Within PBEsol on HSE06 geometries, the N_O–Cu_i complex in α-quartz SiO2 (P3221, no. 154) (charge +2, spin 1, about C1 symmetry, nucleus: Cu with 1 N at 1.85 Å and 2 O at 1.91 to 2.21 Å, part of the defect, 1.85 Å from the atom with the most spin) (remark: transition-metal guests' couplings missed their lab check; the orbital term is left out, and may be large) is found to have a dipolar ⁶³Cu hyperfine coupling A_dip (A∥ = A_iso + 2A_dip) of 103 MHz.

Within r²SCAN, an O atom (neighbours Ga at 1.87 Å (which has 4 O), Zn at 1.89 Å (3 O), Zn at 2.06 Å (4 O), Zn at 2.12 Å (4 O); 3.26 Å from the defect) at an O vacancy (charge +2; the missing O was bonded to 2 Ga and 2 Zn; nearest metals Zn at 1.8 Å, Zn at 2.5 Å, Ga at 2.5 Å, Ga at 2.6 Å and Zn at 3.5 Å) in a-InGaZnO4 at a low density of 5.24 g/cm³ (remark: such values missed their lab check; a learned potential made the glass; includes a lasting rearrangement of the glass; the sign means little, as η is near 1) is found to have a ¹⁷O quadrupole coupling constant (C_Q) of 2.67 MHz and a η (EFG) of 0.83.

Within r²SCAN, a Ga atom (neighbours O at 1.85, 1.86 and 1.91 Å; H at 1.54 Å; nearest metal Zn at 3.01 Å; 1.54 Å from the defect) at an O vacancy holding one H (charge -1; as H on metal; the missing O was bonded to 1 In, 1 Ga and 1 Zn; nearest metals Ga at 2.1 Å, Zn at 2.3 Å, Zn at 3.1 Å, In at 3.4 Å and Zn at 3.5 Å) in non-crystalline In–Ga–Zn oxide with [In]:[Ga]:[Zn] = 1:3:6 (remark: not checked against measurements; a learned potential made the glass; it may ionize in a larger cell; metals trap two of the electrons, and in HSE06 such forms are almost never as stable as charge +1; without the cell's charged background, about 0.2 eV higher per unit of positive charge; with the core hole its sign may differ) is found to have an initial-state Ga 1s core-level shift (CLS) from the mean Ga binding energy in the defect-free film of 0.00 eV and a Ga 1s binding energy shift in the initial-state approximation, relative to the same atom without the defect of -0.28 eV.

Within r²SCAN, the B_Si–S_Si complex in Si (charge +1, C3v symmetry, atom: the defect's S, with 3 Si as neighbours) is found to have an Einstein wavenumber ν̃_E in the stiffest direction with the remaining atoms held fixed of 274 cm-1, an Einstein wavenumber along the intermediate principal axis (all other atoms fixed) of 272 cm-1 and a single-atom vibrational frequency in the softest direction with all other atoms frozen of 207 cm-1.

Within rev-vdW-DF2, the reaction Mo((CH3)3CN)2(N(CH3)2)2(NH2)* + H* → Mo((CH3)3CN)2(N(CH3)2)(NH2)* + HN(CH3)2* on Mo/N-terminated β-Mo2N(001) is found to have a Mo-N bond length in the transition state (breaking bond) of 3.53 angstrom, a N-H separation at the saddle point for the nascent bond of 1.45 angstrom, a ν‡ (magnitude of the imaginary frequency, fixed slab) of 1247 cm-1, a net Bader charge of the adsorbate at the transition state of -1.51 e and a zero-point vibrational energy correction to the forward reaction barrier of -0.01 eV.

Within LAK on r2SCAN geometries, a Ga atom (bonded to 4 O; 2.54 Å from the defect) at interstitial H (charge -1; as a hydroxyl; nearest metals Zn at 2.2 Å, Ga at 2.5 Å, Ga at 2.7 Å, In at 2.8 Å and Ga at 3.0 Å) in non-crystalline In–Ga–Zn oxide with [In]:[Ga]:[Zn] = 1:3:2 (remark: such values missed their lab check; a learned potential made the glass; it may ionize in a larger cell; metals trap two of the electrons, and in HSE06 such forms are almost never as stable as charge +1; includes a lasting rearrangement of the glass) is found to have a gallium-71 quadrupolar coupling C_Q of -17.0 MHz.

Within GGA-PBEsol, B2 OsAl (remark: not checked against measurements) is found to have a G/A (ballistic) across (001) of 1.27 ×10¹⁵ S/m², a G/A (ballistic) across (110) of 1.38 ×10¹⁵ S/m², a G/A (ballistic) across (111) of 1.40 ×10¹⁵ S/m² and an orientation-averaged ballistic conductance per unit area of 1.36 ×10¹⁵ S/m².

The Sn_Hf–H_i complex in monoclinic HfO2 (charge -1) was studied in r²SCAN (remark: such values missed their lab check), where its initial-state chemical shift of the oxygen 1s binding energy for one atom 0.4 Å from the centre of the defect, referenced to the perfect lattice equals -0.08 eV, its initial-state chemical shift of the oxygen 1s binding energy for one atom 2.4 Å from the centre of the defect, referenced to the perfect lattice equals -0.34 eV, its initial-state O 1s ΔBE referenced to the defect-free host (1 atom, distance to defect center 2.5 Å, algebraic minimum over 2 nonequivalent sites at that distance) equals -0.54 eV, its initial-state O 1s core-level binding energy shift relative to the pristine crystal for an atom 2.5 Å from the defect center (higher value of 2 inequivalent site types at that distance) equals -0.47 eV, its initial-state chemical shift of the oxygen 1s binding energy for one atom 2.8 Å from the centre of the defect, referenced to the perfect lattice equals -0.20 eV and its O 1s ΔBE (initial state, defective minus perfect crystal, 2-atom average at 2.9 Å from the defect center) equals -0.12 eV.

Within ωB97X-D3(BJ), gaseous W(N2)⁺ (sextet, cation of: (dinitrogen)tungsten) is found to have an E_ZPE of 0.203 eV.

the dissociation of adsorbed CH3CH2C(O)CHCHCHCHCH into adsorbed CH3CH2C(O)CHCHCCHCH and H on Mo(110) was studied in r2SCAN+rVV10//rev-vdW-DF2 (remark: not checked against measurements), where its ΔE of reaction with adsorbates at infinite separation equals -0.55 eV.

arsenic-doped 4H-SiC (P6_3mc) containing 1.3×10²¹ cm⁻³ of substitutional As_Si (2.78% of that sublattice) (periodic array of neutral dopants, site beside 4 C (quasi-cubic), at the undoped r2SCAN lattice, site symmetry 3m, no spin-orbit coupling) was studied in HSE06 on r2SCAN geometries (remark: this method missed its lab check; another form is close in energy, and other methods may prefer it), where its electron optical mass parallel to c for the rigid-band host at equal carrier concentration equals 0.695 m_0 and its optical mass tensor component normal to c for undoped host bands rigidly filled to the same electron density equals 0.365 m_0.

Within r2SCAN+rVV10, yttrium–gadolinium co-doped tetragonal HfO2 (P42/nmc), on 6.25% and 6.25% of cation sites respectively, with 3.12% of O sites vacant as compensation (stress-free, one quasi-random Hf28Y2Gd2O62 cell) (remark: not checked against measurements; the tetragonal cell is distorted, and is tetragonal only on average) is found to have a mean electronic dielectric constant of 4.65.

Within r2SCAN+rVV10, the reaction GaCH3(g) + H* → GaH(CH3)* (insertion in a surface bond) at a surface N atom on H-passivated GaN(000-1) (H on three top atoms in four, 1.05 nm² cell) (remark: not checked against measurements) is found to have an activation barrier from the adsorbed state of 1.09 eV, an E_TS relative to separated reactants of -0.26 eV and a reverse barrier of 1.34 eV.

The point defect Ta_Au in cubic Au (Fm-3m, no. 225) was studied in r²SCAN, where its point-defect relaxation volume from a 216-site supercell calculation equals 0.2 Å³, its nearest defect atom–Au distance equals 2.87 angstrom and its Bader charge of the Ta defect atom equals 1.72 e.

Within r2SCAN+rVV10//PBE0-D3(BJ), the gas-phase reaction Nb(CH3)3Cl2 → Nb(CH3)Cl2 + C2H6 (remark: not checked against measurements) is found to have an enthalpy of reaction at 298 K of 99.9 kJ/mol.

Within ωB97M-V//ωB97X-D3(BJ), the gas-phase dissociative electron attachment e⁻ + SnH2(NMe2) → SnH2⁻ + NMe2 (remark: not checked against measurements) is found to have a 0 K thermochemical limit for the reaction of 0.41 eV.